First-principles data

When a (010) slab of WYO$_4$ in #65 (13.8 Å film) is calculated with TASK, the D(E) averaged from about 0.2 eV below to about 0.2 eV above E$_F$ is 0.437 states/eV per atom.
We ran PBEsol on a (10$\bar{1}$0) slab of Cu$_6$Y$_2$Ca in #191 (12.5 Å film) (remark: doubtful) and found that its D(E) averaged from about 0.2 eV below to about 0.2 eV above E$_F$ is 0.647 states/eV per atom.
When Al$_4$Ir$_3$ in #166 is calculated with HSE06, the D(E) averaged from about 0.2 eV below to about 0.2 eV above E$_F$ is 0.366 states/eV per atom.
When the (11-20) surface of Hf6CN2 in P-31m (5.6 Å film) is calculated with PBEsol, the D(E) averaged from about 0.2 eV below to about 0.2 eV above E$_F$ is 1.093 states/eV per atom.
When the (100) surface of BaAuIn2Ge in I4mm (4.7 Å film) is calculated with PBEsol, the D(E) averaged from about 0.2 eV below to about 0.2 eV above E$_F$ is 0.527 states/eV per atom.
When a (001) slab of Ni$_8$W in #139 (5.3 Å film) is calculated with r²SCAN, the D(E) averaged from about 0.2 eV below to about 0.2 eV above E$_F$ is 1.398 states/eV per atom.
When a (0001)-oriented slab of Co$_3$V (about 14 Å thick, with Ni for the outermost Co) is calculated with PBEsol, the D(E) averaged from about 0.2 eV below to about 0.2 eV above E$_F$ is 0.958 states/eV per atom.
When AlAgMg$_6$ in #139 is calculated with PBEsol, the D(E) averaged from about 0.2 eV below to about 0.2 eV above E$_F$ is 0.357 states/eV per atom.
When PdNiZnIn in F-43m is calculated with r²SCAN, the D(E) averaged from about 0.2 eV below to about 0.2 eV above E$_F$ is 0.449 states/eV per atom and the mean Fermi speed is 7.742 10⁵ m/s.
We ran HSE12s on the (110) surface of AuSb in Fm-3m (4.0 Å film) and found that its D(E) averaged from about 0.2 eV below to about 0.2 eV above E$_F$ is 0.665 states/eV per atom.
When TaZrHfS$_6$ in #149 is calculated with rVV10, the D(E) averaged from about 0.2 eV below to about 0.2 eV above E$_F$ is 0.426 states/eV per atom, the Voigt–Reuss–Hill shear modulus is 27.52 GPa, the E$_{Hill}$ is 67.98 GPa, the second-order elastic constant C$_{11}$ is 142.5 GPa, the second-order elastic constant C$_{12}$ is 30.09 GPa and the second-order elastic constant C$_{13}$ is 11.85 GPa.
We ran r²SCAN on the (110) surface of TaRh2Al in P4/mmm (10.2 Å film) and found that its D(E) averaged from about 0.2 eV below to about 0.2 eV above E$_F$ is 0.642 states/eV per atom.
When a (001) slab of HfGe in #225 (16.1 Å film) is calculated with HSE06, the D(E) averaged from about 0.2 eV below to about 0.2 eV above E$_F$ is 0.167 states/eV per atom.
We ran r²SCAN on AgBa$_5$ in #123 and found that its D(E) averaged from about 0.2 eV below to about 0.2 eV above E$_F$ is 1.310 states/eV per atom.
When the (110) surface of ScAgZn2 in F-43m (9.0 Å film) is calculated with HSE06, the D(E) averaged from about 0.2 eV below to about 0.2 eV above E$_F$ is 0.327 states/eV per atom.
We ran r²SCAN on a (100)-oriented slab of Ni$_2$PtTi$_2$ (about 10 Å thick (on the ordered crystal's own axes), with Co for the outermost Ni) and found that its D(E) averaged from about 0.2 eV below to about 0.2 eV above E$_F$ is 0.910 states/eV per atom.